First-principles data

When the Nb3Te/AlSb (001) metal-semiconductor junction is calculated with DFT (r2SCAN), the interface energy per unit area is 0.41 J m-2.
When the V3Sb/BAs (001) metal-semiconductor junction is calculated with r²SCAN with HSE06 band edges (remark: this method failed its lab check), the n-type barrier height is 1.11 eV and the p-type barrier height is 0.65 eV.
We ran r²SCAN with HSE06 band edges on Y3Si5 on Si(001), with segregated C (remark: this method failed its lab check) and found that its n-type barrier height is 0.37 eV and its p-type barrier height is 0.75 eV.
We ran r²SCAN+rVV10 on tetragonal BaO2 (001) covered by hexagonal LaGa2 (10-12) (remark: this method failed a lab check: work of separation) and found that its work of separation is 3.73 J m-2.
When P21/m TiS3(001) on P-4m2 InGaAs2(100) [zincblende (110)] is calculated with r²SCAN+rVV10 with HSE06 band edges, the valence band discontinuity ΔE_v (positive if higher in the film) is -0.68 eV and the conduction band discontinuity ΔE_c (positive if higher in the film) is -0.16 eV.
When the crystalline NbPt/ZrO2 interface is calculated with DFT (r2SCAN) (remark: a learned potential made the glass; this method failed its lab check), the EWF is 4.037 eV.
We ran r²SCAN with HSE06 band edges on the Na/Si (100) metal-semiconductor junction and found that its n-type barrier height is 0.74 eV and its p-type barrier height is 0.38 eV. When Na on Si is measured, the Schottky barrier for electrons is 0.43 eV (300 K, n-type).
We ran r²SCAN with HSE06 band edges on the RhSi/Si (110) metal-semiconductor junction, with interfacial Au (remark: this method failed its lab check) and found that its n-type barrier height is 0.73 eV and its p-type barrier height is 0.38 eV.
We ran r²SCAN+rVV10 on Fd-3m La2Hf2O7(110) on Fm-3m NiSi2(110) (remark: an idealized interface; this method failed its lab check) and found that its inverse areal capacitance of the interface with ions free to relax is 2.0 m²/F and its added EOT (electronic + ionic response) is 0.7 angstrom.
We ran r²SCAN+rVV10 on tetragonal ZrO2 (001) covered by tetragonal Ca2ZnN2 (001) and found that its work of separation is 1.20 J m-2, its minimum atom–atom distance between film and substrate is 2.28 angstrom and its interface dipole Δ is -1.48 eV.
When Ni (111) in contact with Ti2N (111) is calculated with r²SCAN+rVV10, the film–substrate separation is 1.98 angstrom.
When rhombohedral Ga2O3 (0001) deposited on SiO2 (101) (P41212) is calculated with r²SCAN+rVV10 with HSE06 band edges, the valence band discontinuity ΔE_v (positive if higher in the film) is 0.86 eV and the conduction band discontinuity ΔE_c (positive if higher in the film) is -2.06 eV. Measurements on the interface of SiO2 with Ga2O3 find a valence band offset of 0.43 eV (in size, plasma-enhanced ALD SiO2 film, XPS) and a conduction band offset of 2.9 eV (SiO2's edge is the higher, single crystal, SiO2 by ALD, XPS Kraut method).
We ran r²SCAN+rVV10 on Cd (0001) in contact with SrO (001) (remark: this method failed a lab check: a work of adhesion's change between two substrates) and found that its work of separation is 0.72 J m-2, its W_ad (capped at 2γ_metal) is 0.72 J m-2 and its equilibrium contact angle is 55 °.
We ran r²SCAN+rVV10 on β-WP2 (010) covered by β′-TaRu (101) and found that its work of separation is 2.96 J m-2, its minimum atom–atom distance between film and substrate is 2.28 angstrom and its interfacial contact potential is -0.32 eV.
When S replacing Si at the interface between C49-TiSi2(010) and Si(001) (1.69 x 10^14 cm^-2) is calculated with DFT (r2SCAN) (remark: a nearly equal site gives another shift; the contact is strongly strained; an idealized interface; this method failed its lab check), the energy difference ΔE for Si-site substitution in bulk-like Si, measured from the main interface site is 3.31 eV, the relative energy ΔE (Si site, Si atomic layer 6, main interface site = 0) is 3.19 eV, the E(Si site, 3rd atomic layer of Si) − E(main interface site) is 2.14 eV, the energy difference ΔE for Si-site substitution in the first Si atomic layer, measured from the main interface site is 1.40 eV, the dopant energy at an Si lattice site in layer 1 of C49-TiSi2, with the main interface site as zero is 0.00 eV and the impurity energy on the silicon sublattice deep inside C49-TiSi2, measured from the main interface site is 2.49 eV.
When Fm-3m YSb(100) on P63/mmc BaAgP(10-10) is calculated with r²SCAN+rVV10 with HSE06 band edges (remark: this method failed a lab check: a barrier's change between two metals on one substrate), the n-type barrier height is 0.81 eV and the p-type barrier height is -0.07 eV.
When the Sn/ZnTe (001) metal-semiconductor junction is calculated with DFT (r2SCAN), the interface energy per unit area is 0.45 J m-2.
When cubic CdSe (111)A covered by α-Pa (110) is calculated with r²SCAN+rVV10 (remark: this method failed a lab check: work of separation), the work of separation is 1.58 J m-2.
When the InSb0.0625As0.9375/AlSb interface grown on InSb0.0625As0.9375(001) is calculated with HSE06 with spin–orbit coupling, the conduction band discontinuity ΔE_c (positive if higher in the second layer) is 1.395 eV, the valence band discontinuity ΔE_v (positive if higher in the first layer) is -0.138 eV, the calculated energy gap of the first layer is 0.207 eV and the calculated energy gap of the second layer is 1.464 eV.
We ran DFT (r2SCAN) on the NbIr/SiGe (110) metal-semiconductor junction and found that its interface energy per unit area is 0.40 J m-2.
When the Ge/AlP0.8125As0.1875 interface grown on Si0.0625Ge0.9375(110) is calculated with HSE06 with spin–orbit coupling (remark: this method failed a lab check: barrier for electrons), the conduction band discontinuity ΔE_c (positive if higher in the second layer) is -0.220 eV.
When a TaS2 contact to ML SnSe is calculated with r²SCAN+rVV10 with HSE06 band edges (remark: this method failed a lab check: a barrier's change between two contacts, against spectra), the n-type barrier height is 1.552 eV and the p-type barrier height is -0.007 eV.
When Sc substituting for Al, Ga or In at the In0.5Al0.5As/In0.5Ga0.5As(001) interface (0.72 x 10^14 cm^-2) is calculated with DFT (r2SCAN), the impurity segregation energy (interface minus bulk In0.5Ga0.5As) is -0.02 eV, the impurity segregation energy (interface minus bulk In0.5Al0.5As) is -0.03 eV and the change in band lineup (In0.5Al0.5As minus In0.5Ga0.5As) is 0.01 eV.
When trigonal Tm2O2S (0001) covered by orthorhombic Ta3N5 (001) is calculated with r²SCAN+rVV10, the work of separation is 1.38 J m-2, the minimum atom–atom distance between film and substrate is 2.04 angstrom and the interface dipole Δ is 0.25 eV.
When amorphous Si0.9Ba0.1O1.9 on InAlAs2 is calculated with DFT (r2SCAN) (remark: a learned potential made the glass; this method failed its lab check), the density of the insulating layer is 2.649 g/cm^3 and the ion-clamped dielectric constant of the insulator is 2.272.
When orthorhombic P2O5 (100) covered by c-BN (110) is calculated with r²SCAN+rVV10, the work of separation is 0.26 J m-2, the minimum atom–atom distance between film and substrate is 1.86 angstrom and the interface dipole Δ is 1.06 eV.
We ran HSE06 with spin–orbit coupling on the Ga0.8125Al0.1875N/Ga0.6875Al0.3125N interface grown on Ga0.8125Al0.1875N(0001) (remark: this method failed a lab check: barrier for holes) and found that its valence band discontinuity ΔE_v (positive if higher in the first layer) is 0.120 eV.
When Se_N at the Al0.25Ga0.75N/GaN(0001) interface (2.85 x 10^14 cm^-2) is calculated with hybrid DFT (HSE06), the dopant energy on the N sublattice deep inside GaN, relative to the primary interface site is 0.01 eV, the energy with respect to the main interfacial site when substituting for nitrogen in the fourth atomic layer of GaN is 0.00 eV, the ΔE (substituting for N in GaN atomic layer 2, relative to the main interface site) is 0.02 eV and the dopant energy on the N sublattice deep inside Al0.25Ga0.75N, relative to the primary interface site is 0.14 eV.
We ran r²SCAN+rVV10 on a Mo (111) contact to ML WSSe (S side down) and found that its unrelaxed work of separation W_sep is 2.023 J m-2, its vertical separation d_z at the interface is 1.826 angstrom, its WF of the contact is 4.027 eV and its shift of the vacuum level caused by the 2D overlayer is 0.045 eV.
We ran r²SCAN with HSE06 band edges on the Ti5Sn3/4H-SiC (000-1) metal-semiconductor junction (remark: this method failed its lab check) and found that its n-type barrier height is 1.07 eV and its p-type barrier height is 2.06 eV.
We ran r²SCAN+rVV10 on chalcopyrite CaGeN2 (001) covered by orthorhombic Pd3Te2 (010) and found that its minimum atom–atom distance between film and substrate is 2.08 angstrom and its interface dipole Δ is 0.71 eV.
When the IrSb/HfO2 interface is calculated with DFT (r2SCAN) (remark: a learned potential made the glass), the work function of the separated electrode is 4.454 eV and the unrelaxed work of separation is 0.207 J m-2.